Simulation summary

Cd3PI3 (Pm), As substituting for P, 1 in 4
functional: HSE06 hybrid DFT
substitution energy: -0.08 eV

Ca3MnGa3Ge2 (P-62m), (10-10) surface, 18.1 Å film
functional: r2SCAN meta-GGA
work function: 2.91 eV

tetragonal AgIn8(100) surface (I4/mmm), 9.8 Å thick film
functional: r2SCAN+SOC
surface energy: 0.36 J/m²

monoclinic HfTi5V2N4 (Pm), substitutional Mo impurity at the vanadium site (site 1 of 2), x_Mo = 16.7%
functional: mBEEF
density of states within about 0.4 eV of the Fermi level: 0.535 states/eV per atom